Calculations on La2ZnRuO6 (R-3, no. 148) with r2SCAN meta-GGA yield a rms displacement at 298 K (O, c) of 0.113 Å and a rms displacement at 298 K (O, perpendicular to c) of 0.095 Å. With r2SCAN+rVV10, we obtain for K2Na(CO3)(HCO3)·2H2O (Pnma, no. 62) a rms displacement at 298 K (H, a) of 0.176 Å, a rms displacement at 298 K (H, b) of 0.179 Å, a rms displacement at 298 K (H, c) of 0.197 Å, a rms displacement at 298 K (C, a) of 0.119 Å, a rms displacement at 298 K (C, b) of 0.132 Å and a rms displacement at 298 K (C, c) of 0.117 Å. Calculations on Rb2MoO3(SeO3) (Pnma, no. 62) with r2SCAN meta-GGA yield a rms displacement at 298 K (Se, a) of 0.115 Å, a rms displacement at 298 K (Se, b) of 0.161 Å, a rms displacement at 298 K (Se, c) of 0.109 Å, a rms displacement at 298 K (O, a) of 0.131 Å, a rms displacement at 298 K (O, b) of 0.151 Å and a rms displacement at 298 K (O, c) of 0.140 Å. Calculations on Lu2NiMnO6 (P21/c) with r2SCAN+U yield a rms displacement at 298 K (Mn, a) of 0.054 Å, a rms displacement at 298 K (Mn, b) of 0.052 Å, a rms displacement at 298 K (Mn, c) of 0.053 Å, a rms displacement at 298 K (O, a) of 0.072 Å, a rms displacement at 298 K (O, b) of 0.070 Å and a rms displacement at 298 K (O, c) of 0.074 Å. Calculations on Ba3ZnIrO6 (C2/c, no. 15) with r2SCAN meta-GGA yield a rms displacement at 298 K (Ir, a) of 0.062 Å, a rms displacement at 298 K (Ir, b) of 0.077 Å, a rms displacement at 298 K (Ir, c) of 0.065 Å, a rms displacement at 298 K (O, a) of 0.096 Å, a rms displacement at 298 K (O, b) of 0.103 Å and a rms displacement at 298 K (O, c) of 0.104 Å. With r2SCAN meta-GGA, we obtain for Tl2Mg(SeO4)2·6H2O (P2_1/c, no. 14) a rms displacement at 298 K (O, a) of 0.182 Å, a rms displacement at 298 K (O, b) of 0.175 Å and a rms displacement at 298 K (O, c) of 0.177 Å. Calculations on GeNb2O6 (R3m, no. 160) with r2SCAN meta-GGA yield a rms displacement at 298 K (Ge, c) of 0.076 Å, a rms displacement at 298 K (Ge, perpendicular to c) of 0.112 Å, a rms displacement at 298 K (Nb, c) of 0.069 Å, a rms displacement at 298 K (Nb, perpendicular to c) of 0.077 Å, a rms displacement at 298 K (O, c) of 0.093 Å and a rms displacement at 298 K (O, perpendicular to c) of 0.095 Å. With r2SCAN meta-GGA, we obtain for RBBF (R32, no. 155) a rms displacement at 298 K (Rb, c) of 0.170 Å, a rms displacement at 298 K (Rb, perpendicular to c) of 0.126 Å, a rms displacement at 298 K (Be, c) of 0.124 Å, a rms displacement at 298 K (Be, perpendicular to c) of 0.076 Å, a rms displacement at 298 K (B, c) of 0.124 Å and a rms displacement at 298 K (B, perpendicular to c) of 0.063 Å. Calculations on SrMg5Bi4 (P-3m1, no. 164) with r2SCAN+rVV10 yield a rms displacement at 298 K (Sr, c) of 0.113 Å, a rms displacement at 298 K (Sr, perpendicular to c) of 0.118 Å, a rms displacement at 298 K (Mg, c) of 0.134 Å, a rms displacement at 298 K (Mg, perpendicular to c) of 0.137 Å, a rms displacement at 298 K (Bi, c) of 0.110 Å and a rms displacement at 298 K (Bi, perpendicular to c) of 0.118 Å. Calculations on AgMg2AlTe4 (I-42m, no. 121) with r2SCAN+rVV10 yield a rms displacement at 298 K (Te, c) of 0.129 Å and a rms displacement at 298 K (Te, perpendicular to c) of 0.126 Å. Calculations on KNaNbOF5 (Pna2_1, no. 33) with r2SCAN meta-GGA yield a rms displacement at 298 K (K, a) of 0.164 Å, a rms displacement at 298 K (K, b) of 0.128 Å, a rms displacement at 298 K (K, c) of 0.132 Å, a rms displacement at 298 K (Na, a) of 0.123 Å, a rms displacement at 298 K (Na, b) of 0.132 Å and a rms displacement at 298 K (Na, c) of 0.125 Å. Calculations on RbCd(CO3)F (P-6c2, no. 188) with r2SCAN meta-GGA yield a rms displacement at 298 K (O, c) of 0.151 Å, a rms displacement at 298 K (O, perpendicular to c) of 0.113 Å, a rms displacement at 298 K (F, c) of 0.099 Å and a rms displacement at 298 K (F, perpendicular to c) of 0.177 Å.